Relaxed structures from a DFT study of interstitial Cu at the In core of the Lomer edge dislocation in InP (F-43m)

They can include metastable forms and reference structures, such as a clean host or a free molecule. Learned potentials proposed many of the starting structures, and made any amorphous part.

The defect in the dipole's cell (CuIn280P280, charge +2, net moment 1 μB), relaxed in r2SCAN:
561
Lattice="20.6708 -20.9767 -2.0937 20.6722 20.9767 2.0832 0 0 16.707" pbc="T T T"
In 9.711 -1.213 -0.102
In 20.7 -18.761 -0.005
P 22.863 -17.256 -0.006
P 18.728 -17.208 -0.005
In 21.261 -12.772 -0.006
In 25.397 -12.794 -0.008
In 17.208 -12.65 -0.004
In 13.132 -12.455 -0.004
P 23.345 -11.26 -0.007
P 27.551 -11.336 -0.007
P 19.28 -11.201 -0.005
P 11.021 -11.103 -0.003
P 15.231 -11.101 -0.003
In 8.935 -6.947 0.007
In 13.093 -6.933 0.007
In 17.188 -6.834 -0.005
In 21.202 -6.743 -0.006
In 25.356 -6.732 -0.007
In 29.581 -6.643 -0.008
In 33.801 -6.644 -0.009
P 11.006 -5.557 0.029
P 6.93 -5.447 0.001
P 15.1 -5.433 -0.003
P 19.122 -5.229 -0.006
P 23.233 -5.223 -0.006
P 27.412 -5.171 -0.007
P 35.969 -5.172 -0.009
P 31.691 -5.055 -0.008
In 12.437 -1.209 0.01
In 5.664 -0.871 -0.011
In 1.544 -0.772 0
In 16.346 -0.846 0
In 20.486 -0.766 -0.004
In 24.689 -0.734 -0.006
In 38.692 -0.735 -0.01
In 28.969 -0.646 -0.008
In 34.415 -0.646 -0.009
P 20.222 -20.205 2.083
In 23.122 -15.779 2.084
In 19.002 -15.743 2.083
P 25.275 -14.301 2.083
P 21.109 -14.248 2.083
P 17.117 -14.082 2.083
In 19.296 -9.755 2.083
In 23.364 -9.758 2.083
In 27.547 -9.785 2.083
In 11.022 -9.707 2.086
In 15.221 -9.702 2.086
P 8.915 -8.344 2.091
P 13.12 -8.334 2.091
P 17.268 -8.253 2.083
P 25.448 -8.251 2.082
P 21.312 -8.22 2.083
P 29.619 -8.198 2.081
In 11.06 -4.121 2.094
In 7.041 -4.033 2.088
In 14.999 -4.02 2.087
In 18.909 -3.77 2.085
In 23.02 -3.739 2.083
In 27.263 -3.659 2.081
In 36.117 -3.661 2.079
In 31.69 -3.506 2.08
P 9.063 -2.575 2.084
P 12.985 -2.563 2.09
P 5.235 -2.298 2.09
P 16.796 -2.279 2.086
P 20.883 -2.22 2.083
P 25.046 -2.205 2.082
P 38.334 -2.206 2.078
P 29.363 -2.113 2.081
P 34.019 -2.113 2.079
Cu 8.273 -0.403 2.1
In 13.574 2.014 2.091
In 4.2 2.172 2.09
In 8.569 2.234 2.097
In 17.843 2.188 2.086
In 22.016 2.214 2.083
In 26.105 2.249 2.082
In 37.282 2.251 2.079
In 29.918 2.758 2.08
In 33.47 2.759 2.08
P 11.054 3.274 2.088
P 6.439 3.646 2.087
P 15.594 3.626 2.085
P 19.86 3.723 2.084
P 23.988 3.767 2.082
P 27.81 4.07 2.081
P 35.577 4.072 2.079
P 31.694 4.472 2.08
In 8.943 8.037 2.087
In 13.103 8.035 2.086
In 17.318 8.178 2.083
In 21.452 8.201 2.082
In 25.504 8.323 2.081
In 29.582 8.521 2.081
P 11.023 9.621 2.086
P 15.165 9.639 2.085
P 19.368 9.714 2.083
P 23.432 9.773 2.081
P 27.481 9.871 2.081
In 25.513 14.132 2.082
In 17.352 14.242 2.084
In 21.502 14.227 2.082
P 23.582 15.74 2.08
P 19.475 15.75 2.083
In 20.7 -18.761 4.172
P 22.861 -17.256 4.171
P 18.728 -17.208 4.172
In 21.262 -12.772 4.172
In 25.396 -12.795 4.175
In 17.211 -12.652 4.172
In 13.133 -12.456 4.173
P 23.346 -11.26 4.172
P 27.551 -11.338 4.171
P 19.281 -11.201 4.172
P 11.021 -11.105 4.174
P 15.233 -11.106 4.171
In 8.942 -6.934 4.171
In 13.088 -6.919 4.169
In 17.19 -6.835 4.171
In 21.205 -6.743 4.172
In 25.357 -6.732 4.171
In 29.581 -6.643 4.17
In 33.8 -6.644 4.169
P 11.006 -5.534 4.169
P 6.926 -5.448 4.171
P 15.106 -5.436 4.172
P 19.125 -5.231 4.172
P 23.236 -5.224 4.171
P 27.413 -5.171 4.17
P 35.968 -5.172 4.168
P 31.691 -5.055 4.169
In 12.439 -1.23 4.192
In 5.664 -0.871 4.194
In 1.543 -0.773 4.178
In 16.343 -0.846 4.176
In 20.486 -0.767 4.172
In 24.69 -0.734 4.171
In 38.691 -0.735 4.167
In 28.969 -0.646 4.169
In 34.415 -0.646 4.168
P 7.901 0.621 4.161
P 14.124 0.625 4.181
P 3.734 0.739 4.18
P 18.3 0.743 4.173
P 22.488 0.77 4.171
P 26.701 0.829 4.17
P 36.683 0.831 4.167
P 30.577 1.378 4.169
P 32.81 1.378 4.168
In 11.031 4.861 4.19
In 6.654 5.136 4.188
In 15.395 5.119 4.176
In 19.594 5.197 4.173
In 23.713 5.231 4.171
In 27.696 5.503 4.169
In 35.691 5.504 4.168
In 31.693 5.823 4.168
P 8.919 6.467 4.177
P 13.134 6.467 4.177
P 17.438 6.671 4.173
P 21.607 6.729 4.172
P 25.597 6.892 4.169
P 29.588 7.132 4.169
P 33.799 7.133 4.168
In 11.021 11.184 4.176
In 15.165 11.189 4.174
In 19.345 11.214 4.172
In 23.411 11.215 4.17
In 27.487 11.265 4.172
P 17.263 12.724 4.173
P 25.44 12.715 4.169
P 13.093 12.778 4.174
P 21.397 12.753 4.171
In 19.685 17.233 4.172
In 23.788 17.193 4.172
P 21.822 18.752 4.171
In 9.707 -1.229 4.299
P 13.121 -8.332 6.25
P 20.23 -20.206 6.26
In 23.124 -15.78 6.26
In 19.003 -15.744 6.26
P 25.286 -14.316 6.258
P 21.111 -14.249 6.26
P 17.119 -14.083 6.261
In 19.297 -9.755 6.261
In 23.365 -9.759 6.261
In 27.547 -9.787 6.26
In 11.022 -9.703 6.26
In 15.222 -9.702 6.255
P 8.917 -8.339 6.255
P 17.269 -8.253 6.261
P 25.449 -8.251 6.259
P 21.313 -8.22 6.261
P 29.619 -8.198 6.259
In 11.022 -4.148 6.269
In 7.03 -4.042 6.261
In 15 -4.025 6.263
In 18.909 -3.768 6.26
In 23.02 -3.739 6.259
In 27.263 -3.659 6.258
In 36.119 -3.66 6.256
In 31.691 -3.505 6.257
P 9.054 -2.617 6.302
P 12.974 -2.602 6.269
P 5.237 -2.297 6.279
P 16.795 -2.281 6.262
P 20.883 -2.22 6.26
P 25.047 -2.205 6.259
P 38.335 -2.205 6.256
P 29.364 -2.113 6.258
P 34.02 -2.113 6.257
In 13.556 2.027 6.264
In 8.546 2.059 6.275
In 4.208 2.186 6.266
In 17.84 2.188 6.26
In 22.015 2.215 6.259
In 26.105 2.25 6.259
In 37.283 2.251 6.255
In 29.918 2.758 6.257
In 33.47 2.759 6.257
P 11.037 3.232 6.257
P 6.467 3.609 6.254
P 15.591 3.623 6.263
P 19.858 3.722 6.26
P 23.988 3.767 6.259
P 27.81 4.07 6.258
P 35.577 4.071 6.256
P 31.694 4.472 6.257
In 8.943 8.034 6.268
In 13.103 8.033 6.267
In 17.317 8.178 6.263
In 21.451 8.202 6.261
In 25.501 8.32 6.259
In 29.582 8.52 6.257
P 11.022 9.62 6.264
P 15.164 9.639 6.263
P 19.367 9.714 6.262
P 23.432 9.773 6.26
P 27.479 9.867 6.258
In 25.513 14.132 6.257
In 17.351 14.242 6.262
In 21.5 14.226 6.261
P 19.473 15.75 6.261
P 23.579 15.738 6.262
In 20.703 -18.76 8.348
P 22.864 -17.258 8.348
P 18.73 -17.209 8.349
In 21.263 -12.773 8.348
In 25.401 -12.804 8.348
In 17.21 -12.65 8.348
In 13.133 -12.454 8.349
P 23.35 -11.265 8.348
P 27.552 -11.342 8.347
P 19.282 -11.202 8.348
P 11.021 -11.103 8.348
P 15.232 -11.101 8.345
In 8.937 -6.948 8.346
In 13.109 -6.947 8.345
In 21.205 -6.742 8.348
In 25.358 -6.731 8.347
In 29.581 -6.643 8.346
In 33.802 -6.643 8.345
P 11.022 -5.586 8.329
P 19.125 -5.228 8.349
P 23.235 -5.223 8.348
P 27.413 -5.17 8.347
P 35.971 -5.171 8.345
P 31.692 -5.055 8.346
In 9.662 -1.194 8.329
In 12.396 -1.2 8.316
In 5.717 -0.84 8.347
In 16.332 -0.842 8.344
In 20.482 -0.765 8.347
In 24.688 -0.734 8.347
In 38.697 -0.734 8.343
In 28.968 -0.645 8.346
In 34.417 -0.645 8.345
P 7.937 0.629 8.338
P 14.116 0.624 8.349
P 18.294 0.742 8.348
P 22.485 0.77 8.348
P 26.7 0.829 8.348
P 36.687 0.831 8.344
P 30.577 1.378 8.346
P 32.81 1.378 8.345
In 19.591 5.196 8.349
In 23.711 5.23 8.348
In 27.695 5.502 8.346
In 35.692 5.504 8.345
In 31.694 5.823 8.345
P 21.604 6.727 8.348
P 25.596 6.891 8.347
P 29.588 7.131 8.346
P 33.799 7.133 8.345
In 23.415 11.218 8.348
In 27.489 11.269 8.343
P 25.443 12.719 8.348
In 19.687 17.235 8.349
In 17.195 -6.838 8.351
P 6.932 -5.446 8.356
P 15.108 -5.439 8.352
In 1.56 -0.765 8.352
P 3.753 0.74 8.353
In 11.023 4.836 8.351
In 6.662 5.106 8.352
In 15.388 5.113 8.354
P 8.919 6.455 8.351
P 13.126 6.456 8.35
P 17.433 6.666 8.352
In 11.021 11.184 8.353
In 15.165 11.189 8.352
In 19.347 11.216 8.35
P 17.263 12.724 8.351
P 13.093 12.778 8.351
P 21.399 12.754 8.351
In 23.792 17.197 8.351
P 21.825 18.754 8.351
P 20.238 -20.206 10.437
In 23.125 -15.78 10.435
In 19.002 -15.742 10.437
P 25.287 -14.316 10.438
P 21.112 -14.249 10.436
P 17.117 -14.08 10.438
In 19.3 -9.758 10.437
In 23.366 -9.759 10.434
In 27.548 -9.787 10.433
In 11.022 -9.708 10.437
In 15.226 -9.709 10.437
P 8.918 -8.343 10.437
P 13.125 -8.342 10.435
P 17.272 -8.258 10.438
P 25.449 -8.251 10.435
P 21.314 -8.22 10.436
P 29.619 -8.198 10.434
In 11.024 -4.203 10.413
In 7.04 -4.027 10.441
In 15.004 -4.025 10.44
In 18.902 -3.767 10.436
In 23.016 -3.738 10.436
In 27.261 -3.658 10.435
In 36.123 -3.659 10.433
In 31.692 -3.505 10.434
P 9.099 -2.617 10.379
P 12.944 -2.614 10.381
P 5.263 -2.27 10.441
P 16.785 -2.272 10.438
P 20.876 -2.218 10.436
P 25.043 -2.204 10.436
P 38.343 -2.204 10.432
P 29.363 -2.113 10.435
P 34.023 -2.113 10.433
In 8.529 2.025 10.429
In 13.524 2.024 10.426
In 4.216 2.19 10.437
In 17.829 2.19 10.432
In 22.011 2.215 10.436
In 26.103 2.25 10.436
In 37.284 2.251 10.432
In 29.918 2.759 10.434
In 33.47 2.759 10.434
P 11.023 3.228 10.435
P 6.474 3.607 10.444
P 15.573 3.611 10.442
P 19.852 3.72 10.437
P 23.985 3.766 10.437
P 27.81 4.07 10.435
P 35.578 4.072 10.434
P 31.694 4.473 10.434
In 8.944 8.026 10.439
In 13.098 8.027 10.438
In 17.316 8.178 10.438
In 21.451 8.201 10.436
In 25.504 8.323 10.434
In 29.583 8.521 10.433
P 11.021 9.617 10.439
P 15.161 9.635 10.439
P 19.367 9.713 10.438
P 23.432 9.772 10.435
P 27.481 9.871 10.432
In 25.517 14.134 10.439
In 17.354 14.243 10.439
In 21.506 14.23 10.439
P 23.587 15.743 10.442
P 19.477 15.752 10.438
In 20.703 -18.761 12.525
P 22.865 -17.257 12.524
P 18.73 -17.208 12.524
In 21.262 -12.773 12.525
In 25.397 -12.795 12.52
In 17.209 -12.65 12.528
In 13.133 -12.454 12.527
P 23.346 -11.261 12.523
P 27.551 -11.338 12.522
P 19.282 -11.202 12.527
P 11.021 -11.102 12.528
P 15.231 -11.101 12.53
In 8.942 -6.948 12.525
In 13.103 -6.947 12.523
In 17.197 -6.839 12.524
In 21.205 -6.743 12.524
In 25.357 -6.732 12.523
In 29.581 -6.643 12.522
In 33.802 -6.644 12.521
P 11.022 -5.571 12.518
P 6.934 -5.448 12.52
P 15.106 -5.442 12.522
P 19.124 -5.228 12.524
P 23.234 -5.223 12.524
P 27.413 -5.171 12.523
P 35.971 -5.172 12.521
P 31.692 -5.055 12.522
In 9.546 -1.364 12.505
In 12.512 -1.366 12.518
In 1.569 -0.767 12.529
In 5.729 -0.838 12.528
In 16.322 -0.839 12.525
In 20.474 -0.766 12.525
In 24.684 -0.734 12.524
In 38.701 -0.734 12.52
In 28.967 -0.645 12.523
In 34.418 -0.645 12.521
P 8.002 0.614 12.542
P 14.053 0.612 12.524
P 3.768 0.744 12.529
P 18.279 0.747 12.525
P 22.477 0.77 12.524
P 26.697 0.828 12.524
P 36.69 0.83 12.52
P 30.577 1.377 12.522
P 32.81 1.378 12.522
In 11.023 4.835 12.521
In 6.663 5.109 12.53
In 15.387 5.116 12.523
In 19.591 5.196 12.524
In 23.712 5.231 12.524
In 27.696 5.504 12.523
In 35.691 5.506 12.521
In 31.694 5.825 12.522
P 8.92 6.456 12.529
P 13.124 6.456 12.527
P 17.433 6.667 12.525
P 21.604 6.727 12.525
P 25.597 6.893 12.523
P 29.588 7.134 12.522
P 33.799 7.135 12.521
In 11.021 11.184 12.526
In 15.165 11.189 12.525
In 19.346 11.215 12.526
In 23.412 11.214 12.524
In 27.49 11.265 12.523
P 17.264 12.724 12.526
P 25.442 12.713 12.523
P 13.093 12.778 12.527
P 21.398 12.753 12.525
In 19.697 17.238 12.525
In 23.814 17.21 12.524
P 21.839 18.759 12.525
P 20.223 -20.204 14.613
In 23.123 -15.78 14.612
In 19.002 -15.743 14.613
P 25.279 -14.305 14.609
P 21.111 -14.249 14.613
P 17.117 -14.082 14.615
In 19.296 -9.756 14.614
In 23.364 -9.757 14.611
In 27.547 -9.785 14.61
In 11.022 -9.705 14.617
In 15.219 -9.7 14.618
P 8.92 -8.335 14.619
P 13.118 -8.328 14.622
P 17.267 -8.253 14.615
P 25.448 -8.251 14.611
P 21.311 -8.219 14.613
P 29.619 -8.198 14.611
In 11.024 -4.213 14.624
In 7.017 -4.05 14.612
In 15.009 -4.032 14.607
In 18.904 -3.769 14.613
In 23.016 -3.739 14.612
In 27.261 -3.659 14.611
In 36.121 -3.66 14.609
In 31.691 -3.505 14.61
P 9.081 -2.646 14.618
P 5.246 -2.288 14.602
P 16.785 -2.274 14.611
P 20.877 -2.218 14.613
P 25.043 -2.205 14.612
P 38.339 -2.205 14.608
P 29.362 -2.113 14.611
P 34.021 -2.113 14.609
In 13.536 2.026 14.62
In 8.561 2.053 14.622
In 4.214 2.188 14.62
In 17.833 2.19 14.617
In 22.012 2.215 14.613
In 26.104 2.25 14.612
In 37.284 2.252 14.609
In 29.918 2.759 14.61
In 33.47 2.759 14.61
P 11.036 3.24 14.628
P 6.479 3.601 14.623
P 15.579 3.615 14.609
P 19.854 3.721 14.613
P 23.986 3.766 14.612
P 27.81 4.07 14.611
P 35.578 4.072 14.609
P 31.694 4.473 14.61
In 8.944 8.034 14.611
In 13.102 8.033 14.611
In 17.317 8.178 14.613
In 21.451 8.201 14.613
In 25.504 8.323 14.612
In 29.583 8.521 14.612
P 11.022 9.62 14.615
P 15.164 9.638 14.614
P 19.367 9.713 14.614
P 23.432 9.771 14.613
P 27.482 9.871 14.613
In 25.515 14.132 14.608
In 17.355 14.243 14.614
In 21.506 14.23 14.611
P 23.588 15.743 14.608
P 19.478 15.752 14.613
P 12.946 -2.625 14.652
P 7.9 0.62 16.732
P 14.13 0.631 16.699
P 3.735 0.74 16.704
P 18.299 0.745 16.702
P 22.487 0.771 16.701
P 26.701 0.829 16.7
P 36.684 0.831 16.697
P 30.577 1.378 16.699
P 32.81 1.379 16.698
In 11.031 4.866 16.699
In 6.658 5.131 16.692
In 15.391 5.114 16.699
In 19.593 5.196 16.702
In 23.712 5.23 16.701
In 27.696 5.503 16.699
In 35.691 5.504 16.698
In 31.694 5.823 16.699
P 8.919 6.468 16.704
P 13.134 6.468 16.702
P 17.434 6.667 16.701
P 21.605 6.727 16.701
P 25.597 6.892 16.7
P 29.588 7.132 16.7
P 33.799 7.133 16.698
In 11.021 11.185 16.703
In 15.166 11.189 16.702
In 19.348 11.215 16.701
In 23.415 11.217 16.7
In 27.492 11.27 16.701
P 17.264 12.724 16.702
P 25.444 12.719 16.699
P 13.094 12.779 16.703
P 21.4 12.754 16.699
In 19.691 17.235 16.701
In 23.796 17.197 16.698
P 21.831 18.756 16.699
